Sb₃AsTe₃ (space group R-3m, no. 166) by r²SCAN+rVV10 → reflectivity at 450 nm 75 %, reflectivity at 550 nm 72 %, reflectivity at 633 nm 71 %, reflectivity at 650 nm 70 %
Li2LaIO6 (space group R-3) by DFT-r2SCAN → me* 1.40 m_0
neptunite (K₀.₅NaLi₀.₅FeTiSi₄O₁₂) by r²SCAN+U → shortest Si–O distance 1.59 angstrom, shortest Ti–O distance 1.72 angstrom, shortest Fe–O distance 1.98 angstrom, shortest Li–O distance 2.05 angstrom, shortest Na–O distance 2.38 angstrom, shortest K–O distance 2.77 angstrom
MnCo₄Se₈ (space group F-43m, no. 216) by DFT-r2SCAN → 3d-projected local density of states at the Fermi level per eV per cobalt atom 0.20, 3d-projected local density of states at the Fermi level per eV per manganese atom 0.12, 4p-projected local density of states at the Fermi level per eV per selenium atom 0.15